{"compound": "monoclinic Pb6S2Se3Te", "space_group": "C2", "method": "DFT (PBEsol)", "remark": "doubtful: the gap is so narrow that the bands may be inverted", "electron effective mass [m0]": 0.11}
{"compound": "orthorhombic O4SeTe", "space_group": "Pmc2_1", "method": "r2SCAN+D3(BJ)", "electron effective mass [m0]": 0.89}
{"compound": "cubic Be3HgTe4", "space_group": "P-43m", "method": "DFT (r2SCAN)", "electron effective mass [m0]": 0.16}
{"compound": "CaLaAsSe", "space_group": "R3m", "method": "hybrid DFT (HSE06)", "electron effective mass [m0]": 0.33}
{"compound": "triclinic Al5As4InP2", "space_group": "P1", "method": "DFT (PBEsol)", "remark": "doubtful", "electron effective mass [m0]": 0.32}
{"compound": "In8Al4P6Sb3As3", "space_group": "Cm", "method": "DFT (r2SCAN)", "electron effective mass [m0]": 0.07}
{"compound": "orthorhombic O3Sr", "space_group": "Aea2", "method": "HSE12", "electron effective mass [m0]": 1.03}
{"compound": "CsKNa2Te2", "space_group": "P-3m1", "method": "MS-PBEl", "electron effective mass [m0]": 0.26}
{"compound": "triclinic Re2SeTe3", "space_group": "P-1", "system": "two-dimensional (2D) nanosheet, 2-layer", "method": "rVV10", "electron effective mass [m0]": 1.27}
{"compound": "rhombohedral KLaSSe", "space_group": "R3m", "method": "DFT (r2SCAN)", "electron effective mass [m0]": 0.68}
{"compound": "InGaS3", "space_group": "Cmc21", "system": "sheet, 1 layer", "method": "PBEsol+D3(BJ)", "electron effective mass [m0]": 0.36}
{"compound": "GaAlSe3", "space_group": "Cc", "method": "DFT (r2SCAN)", "remark": "doubtful", "electron effective mass [m0]": 0.32}
{"compound": "tetragonal CdMg4O5", "space_group": "I-4", "method": "DFT (r2SCAN)", "electron effective mass [m0]": 0.34}
{"compound": "monoclinic HfO6SnZn2", "space_group": "P2_1/c", "method": "DFT (r2SCAN)", "electron effective mass [m0]": 0.29}
{"compound": "trigonal KO9Rb2Ta3", "space_group": "P3m1", "method": "DFT (LDA)", "electron effective mass [m0]": 0.37}
{"compound": "orthorhombic GaIn2N5Sc2", "space_group": "Immm", "method": "DFT (PBEsol)", "electron effective mass [m0]": 0.14}